First-principles data

Formula	Space group	Theory	Result
monoclinic Ca₂MgAu₂In₃	Cm, No. 8	r²SCAN	wavelength (dip in reflectance) 670 nm; reflectance (dip in reflectance) 55 %
orthorhombic RbMgNpTe₃	Cmcm, No. 63	r2SCAN+rVV10	electron density of states mass 3.8 m_e; effective density of conduction states at 300 K 1.8e+20 per cm³; distance to the next conduction band of its spin 0.00 eV; distance to the conduction bottom of the other spin 0.45 eV; hole mass 0.67 m_e; hole density of states mass 1.2 m_e
K4NaH5	R-3m	r²SCAN	nearest neighbours (Na–H) 2.60 Å; nearest neighbours (K–H) 2.79 Å
orthorhombic ScZrPdAu	Pmm2, No. 25	r²SCAN	nearest neighbours (Sc–Pd) 2.77 Å; nearest neighbours (Sc–Au) 2.85 Å; nearest neighbours (Zr–Pd) 2.87 Å; nearest neighbours (Zr–Au) 2.94 Å
NaFeN	P21/c	r2SCAN shifted to the HSE06 gap	refractive index at long wavelengths 2.63; electronic permittivity 6.92; refractive index at 589 nm 3.06; birefringence at long wavelengths 0.746; birefringence at 589 nm 1.100; onset of direct absorption at 1 per μm 2.48 eV
tetragonal CoB	I4₁/amd, No. 141	r²SCAN	mean Bader charge (Co) 0.28 e; mean Bader charge (B) -0.28 e
orthorhombic Ba₂In₂O₅	Pmm2, No. 25	r²SCAN	elastic constant (C11) 196 GPa; elastic constant (C12) 84.0 GPa; elastic constant (C13) 74.5 GPa; elastic constant (C22) 177 GPa; elastic constant (C23) 76.3 GPa; elastic constant (C33) 144 GPa
cubic Cu₃ZnMn₄O₁₂	Im3̄, No. 204	r2SCAN+U	calculated band gap 0.54 eV